Computed values

HSE06 predicts that Sc₃AlO₆ in R3̄, No. 148 (remark: without LO-TO splitting) has a maximum zone-center phonon frequency (no LO-TO splitting) of 713 cm-1.
r2SCAN predicts that the (011) surface of HfAg₃ in Pmmn, No. 59 has a work function Φ of 4.5 eV.